We ran HSE06@PBE on GaAl2PAs2 (P3m1) (+1.5% biaxial strain in the (0001) plane) and found that its calculated direct band gap is 1.563 eV.